With DFT-r2SCAN, we obtain for the (11-20) facet of As1 Cd1 In1 Mg1 Se2 (P3m1) a surface energy σ of 0.5 J/m².
Calculations on the (21-30) surface of Mg3Se2S (P63/mmc) with r2SCAN+rVV10 yield a surface energy σ of 0.8 J/m².
With r2SCAN+rVV10, we obtain for the (0001) surface of Cu3PO4 (P-3m1) a surface energy σ of 0.4 J/m².
Calculations on the (131) facet of Au1 Hf2 Pt2 Ti1 Zn3 (Cmcm) with DFT-PBEsol yield a surface energy σ of 1.8 J/m².
Calculations on the (0001) surface of Tl2SrTe2 (R-3m) with r2SCAN+rVV10 yield a surface energy σ of 0.2 J/m².
With DFT-r2SCAN, we obtain for the (100) facet of N4 Sc1 Zr3 (Pm-3m) a surface energy σ of 1.5 J/m².
Calculations on the (10-10) facet of As1 Be1 Ga1 Te1 (P3m1) with DFT-r2SCAN yield a surface energy σ of 0.5 J/m².
Calculations on the (101) surface of Na2MgSiS4 (Pc) with r2SCAN+rVV10 yield a surface energy σ of 0.4 J/m².
Calculations on the (211) surface of CdZnSn2As4 (I-4) with r2SCAN+rVV10 yield a surface energy σ of 0.8 J/m².
With r2SCAN+rVV10, we obtain for the (100) facet of ordered FeSe1.5S0.5 (P21) (no spin) a surface energy σ of 1.2 J/m².
With DFT-r2SCAN, we obtain for the (201) surface of Ta5Nb4Ni28 (C2/m) (no spin) a surface energy σ of 2.9 J/m².
With r2SCAN+rVV10, we obtain for the (013) facet of ordered Ta0.5Nb0.5As (Imm2) a surface energy σ of 2.3 J/m².
With DFT-r2SCAN, we obtain for the (112) surface of CoNiGa8 (P4/mmm) (no spin) a surface energy σ of 1.0 J/m².
With DFT-r2SCAN, we obtain for the (001) facet of O1 Ta8 Ti2 (C2/m) a surface energy σ of 1.6 J/m².
With DFT-r2SCAN, we obtain for the (110) facet of Ca2 S8 Tm5 (I4/mmm) a surface energy σ of 0.6 J/m².
Calculations on the (103) surface of K6O (I4/mmm) with DFT-r2SCAN yield a surface energy σ of 0.1 J/m².
With r2SCAN+rVV10, we obtain for the (01-12) surface of BiIn3Te2 (P-3m1) a surface energy σ of 0.4 J/m².
Calculations on the (01-15) facet of Gd2 Ir3 Zn1 (R-3m) with DFT-r2SCAN yield a surface energy σ of 1.7 J/m².
With DFT-r2SCAN, we obtain for the (331) facet of B1 Ir6 Zn2 (Fm-3m) a surface energy σ of 2.2 J/m².
Calculations on the (11-20) surface of MgAu2O3 (P6322) with DFT-r2SCAN yield a surface energy σ of 0.8 J/m².
With DFT-r2SCAN, we obtain for the (11-2) facet of ordered CaZr0.25Ti0.75SiO5 (P-1) a surface energy σ of 0.8 J/m².
With DFT-r2SCAN, we obtain for the (110) facet of Au3 Pt1 Sc4 (Im-3m) a surface energy σ of 1.2 J/m².
With DFT-r2SCAN, we obtain for the (100) surface of MgGa2GeN4 (Pmn21) a surface energy σ of 1.9 J/m².
With r2SCAN+rVV10, we obtain for the (11-1) surface of InGe2P (Cm) a surface energy σ of 0.9 J/m².